DFT results

With DFT-r2SCAN, we obtain for a vanadium-on-titanium substitution (next to 1 Rh and 12 Ti) in RhTi5 [P4/mmm, no. 123] (substituted fraction x = 1/20) a substitution energy E_sub of 0.16 eV.
Calculations on an aluminum-on-tin substitution (Al_Sn) in SnWO4 [P213, no. 198] (substituted fraction x = 1/4) with rSCAN (remark: doubtful: it includes the strain energy of another functional's geometry) yield a substitution energy E_sub of -0.81 eV.